Crystal; Space group; System; Method; Remark; Result
RhCu5; P-3m1; -; MACE-MPA-0 (machine-learned potential); -; bulk modulus K 146 GPa
ordered Cd0.25Mg0.5Zn0.25S; P3m1; ordering with P3m1 symmetry, 30% of pairs unlike; SevenNet-l3i5 (machine-learned potential); -; V/N 23.1 A^3/atom
full-Heusler MnCo2Sb; -; -; DFT (PBEsol); -; M_orb for the most magnetic atomic species 0.020 Bohr magnetons
TiOCl; Pmmn; uniaxial strain ∥ [010]: -2.25%; r²SCAN+D3(BJ); doubtful: the average over energy may be far from the value at the Fermi level itself, and can even change the other way; DOS within ~0.2 eV of E_F 0.510 states/eV per atom
zircon-type HfSiO4; -; under uniaxial strain of +1.5% in the [110] direction, other dimensions fixed; r2SCAN meta-GGA; -; "mean nearest-neighbour (NN) spacing 1.711 Å; shortest bond length from Hf to its first coordination sphere 2.124 Å; distance from hafnium to the furthest atom in its first coordination sphere 2.259 Å"
SnCl2F; I4/mmm; -; PET-MAD-S 1.6 (machine-learned potential); -; ΔH_f -1.55 eV per atom
ordered Mg0.2Hg0.8S; P3m1; uniaxial strain ∥ [1-100]: -1%; r2SCAN meta-GGA; -; V/N 25.4 A^3/atom
Cu3TlS6; Cmmm; -; MS-B86bl; doubtful: it relaxed to a cell whose proportions differ from the given one's by over 8%; ΔH_f 0.21 eV per atom